crystal; space group; system; method; remark; ΔE_sub [eV]
Ge1 O4 Ti1; Pmmm, orthorhombic; Hf at the Ti position (Hf_Ti) (site 1 of 2), 1 in every 8 substituted; DFT-LDA; doubtful: it includes the strain energy of another functional's geometry; -0.81
niobium monosulfide; P3m1, trigonal; Hf at the Nb position (Hf_Nb), 1 in every 18 substituted; rev-vdW-DF2; doubtful: it includes the strain energy of another functional's geometry; -1.19